HSE06 gives germanium on the nickel site in CrB-type NiB (1 of 12 replaced) (remark: doubtful: it includes the strain energy of another functional's geometry) a substitution energy E_sub of 4.2 eV.

rMS-RPBEl predicts that arsenic on the sulfur site (site 2 of 2) in TaW3S2Se6 (P3m1) (1 of 6 replaced) (remark: doubtful: it includes the strain energy of another functional's geometry) has a substitution energy E_sub of 1.7 eV.

LDA gives germanium on the silicon site in CaLaGaSi (Amm2) (1 of 7 replaced) (remark: doubtful: it includes the strain energy of another functional's geometry) a substitution energy E_sub of -0.3 eV.

PBEsol predicts that Mn substituting for Ru in MgRu2Ge2 (I4/mmm) (1 in 10) has a substitution energy E_sub of 0.8 eV.